Crystal & Case & Theory & Remark & Ir 4f7/2 binding energy (referenced to the Fermi level, calibrated to one measured line) [eV] & XPS chemical shift of Ir 4f7/2 from the substrate component [eV] & Ir 4f7/2 BE shift from the substrate line (initial-state part only) [eV] & Final-state term of ΔE$_B$(Ir 4f7/2) relative to the substrate peak [eV] \\
\hline
adsorbate-free Ir(111) & surface Ir atom (bonded to 9 Ir, and to Ge of the adsorbate; 0.1 Å above the adsorbate-free surface's top heavy atom) beside the adsorbed product of the step GeH4 → GeH3* + H*, adsorbed at a surface density of 0.98 × 10¹⁴ per cm² & r²SCAN ΔSCF on r²SCAN+rVV10 geometries & its lab check passed, but had no case like this; the product may have lower forms & 60.41 & -0.40 & -0.54 & 0.14 \\